Calculated properties

With HSE06@PBE, we obtain for ordered Ge0.5Si0.5O2 (space group Cmmm, orthorhombic) (-2% uniaxial strain along [100]) a calculated minimum vertical band gap of 5.163 eV.
Calculations on ordered Hf0.25Ti0.75O2 (space group I-42m, tetragonal) with SevenNet-l3i5 (machine-learned potential) yield a formation energy of -3.1 eV per atom.
With rSCAN, we obtain for CdTe2 (space group Pa-3, cubic) an average volume per atom of 32 Å³/atom.
With GGA-PBE, we obtain for Ti2NbGe6 (space group C222, orthorhombic) (-2% biaxial strain in the (010) plane) a density of states within about 0.2 eV of the Fermi energy of 0.345 states/eV per atom and an average in-plane stress (σ_xx + σ_yy)/2 (tensile > 0) of -6.914 GPa.